Within OFR2, As-site Ge (Ge_As) in tetragonal InAl2As2Sb (I-4m2) (1 in 10) (remark: doubtful: it includes the strain energy of another functional's geometry) is found to have an energy of substitution of 1.4 eV.